{"compound": "Sr2InGe", "space_group": "P2_1/m, No. 11", "method": "r²SCAN", "5s-projected electron count per In site in the occupied bands": 1.5, "centroid of the occupied In 5s PDOS (EF = 0) [eV]": -5.01, "5p-projected electron count per In site in the occupied bands": 2.8, "centroid of the occupied In 5p PDOS (EF = 0) [eV]": -1.31, "4s-projected electron count per Ge site in the occupied bands": 1.6, "centroid of the occupied Ge 4s PDOS (EF = 0) [eV]": -7.83}
{"compound": "MgAg2Ga5", "space_group": "Pbam, No. 55", "method": "r²SCAN", "4d-projected electron count per Ag site in the occupied bands": 9.8, "centroid of the occupied Ag 4d PDOS (EF = 0) [eV]": -5.44, "4s-projected electron count per Ga site in the occupied bands": 1.3, "centroid of the occupied Ga 4s PDOS (EF = 0) [eV]": -5.85, "4p-projected electron count per Ga site in the occupied bands": 2.2, "centroid of the occupied Ga 4p PDOS (EF = 0) [eV]": -3.86}
{"compound": "Zr2FeNiSb2", "space_group": "I-42d, No. 122", "method": "r²SCAN", "4d-projected electron count per Zr site in the occupied bands": 3.2, "DOS-weighted average of E − E_VBM over occupied Zr 4d states [eV]": -2.11, "3d-projected electron count per Fe site in the occupied bands": 7.1, "DOS-weighted average of E − E_VBM over occupied Fe 3d states [eV]": -0.91, "3d-projected electron count per Ni site in the occupied bands": 8.9, "DOS-weighted average of E − E_VBM over occupied Ni 3d states [eV]": -2.22}
{"compound": "Mn3RhTe8", "space_group": "R-3m, No. 166", "method": "r²SCAN+rVV10", "5p-projected electron count per Te site in the occupied bands": 4.3, "centroid of the occupied Te 5p PDOS (EF = 0) [eV]": -2.94}
{"compound": "La4Ir7Ge6", "space_group": "Im-3m, No. 229", "method": "r²SCAN", "5d-projected electron count per La site in the occupied bands": 2.2, "centroid of the occupied La 5d PDOS (EF = 0) [eV]": -3.51, "4f-projected electron count per La site in the occupied bands": 0.3, "centroid of the occupied La 4f PDOS (EF = 0) [eV]": -2.34, "5d-projected electron count per Ir site in the occupied bands": 8.0, "centroid of the occupied Ir 5d PDOS (EF = 0) [eV]": -2.88}
{"compound": "BaIn2ZrF8", "space_group": "P2/m", "method": "r²SCAN", "4d-projected electron count per Zr site in the occupied bands": 1.5, "DOS-weighted average of E − E_VBM over occupied Zr 4d states [eV]": -5.76, "2p-projected electron count per F site in the occupied bands": 5.6, "DOS-weighted average of E − E_VBM over occupied F 2p states [eV]": -4.41}
{"compound": "SrIrSb2", "space_group": "Cmcm, No. 63", "method": "r²SCAN+rVV10", "5d-projected electron count per Ir site in the occupied bands": 8.3, "centroid of the occupied Ir 5d PDOS (EF = 0) [eV]": -3.01, "5s-projected electron count per Sb site in the occupied bands": 1.7, "centroid of the occupied Sb 5s PDOS (EF = 0) [eV]": -9.99, "5p-projected electron count per Sb site in the occupied bands": 3.7, "centroid of the occupied Sb 5p PDOS (EF = 0) [eV]": -3.59}
{"compound": "C22H20B2F8N4", "space_group": "P-1, No. 2", "method": "r²SCAN+rVV10", "2p-projected electron count per C site in the occupied bands": 2.8, "DOS-weighted average of E − E_VBM over occupied C 2p states [eV]": -4.73, "1s-projected electron count per H site in the occupied bands": 0.7, "DOS-weighted average of E − E_VBM over occupied H 1s states [eV]": -5.60, "2p-projected electron count per B site in the occupied bands": 0.8, "DOS-weighted average of E − E_VBM over occupied B 2p states [eV]": -6.01}
{"compound": "Ba4MgRe2O12", "space_group": "R3m", "method": "r²SCAN", "5p-projected electron count per Ba site in the occupied bands": 5.9, "DOS-weighted average of E − E_VBM over occupied Ba 5p states [eV]": -10.62, "5d-projected electron count per Re site in the occupied bands": 3.8, "DOS-weighted average of E − E_VBM over occupied Re 5d states [eV]": -4.87, "2p-projected electron count per O site in the occupied bands": 5.0, "DOS-weighted average of E − E_VBM over occupied O 2p states [eV]": -2.15}
{"compound": "AgUNbO6", "space_group": "P-31c, No. 163", "method": "r²SCAN", "4d-projected electron count per Ag site in the occupied bands": 9.9, "DOS-weighted average of E − E_VBM over occupied Ag 4d states [eV]": -1.18, "6d-projected electron count per U site in the occupied bands": 1.6, "DOS-weighted average of E − E_VBM over occupied U 6d states [eV]": -4.42, "5f-projected electron count per U site in the occupied bands": 2.5, "DOS-weighted average of E − E_VBM over occupied U 5f states [eV]": -2.72}
{"compound": "Cr2SeSBr2", "space_group": "Pmm2, No. 25", "method": "r²SCAN+rVV10", "3d-projected electron count per Cr site in the occupied bands": 4.7, "DOS-weighted average of E − E_VBM over occupied Cr 3d states [eV]": -2.17, "4p-projected electron count per Se site in the occupied bands": 4.5, "DOS-weighted average of E − E_VBM over occupied Se 4p states [eV]": -2.87, "3p-projected electron count per S site in the occupied bands": 4.7, "DOS-weighted average of E − E_VBM over occupied S 3p states [eV]": -3.00}
{"compound": "Zr6Ge2B", "space_group": "P-62m, No. 189", "method": "r²SCAN", "2p-projected electron count per B site in the occupied bands": 2.6, "centroid of the occupied B 2p PDOS (EF = 0) [eV]": -2.00}